First-principles data

| Compound | System | Functional | Remark | Initial-state B 1s BE shift vs. the perfect crystal (avg. of 4 atoms, 1.5 Å from defect center) [eV] |
|---|---|---|---|---|
| zinc-blende boron nitride | V_N defect, charge state -1 | r2SCAN meta-GGA | such values missed their lab check, which had only other elements | -1.13 |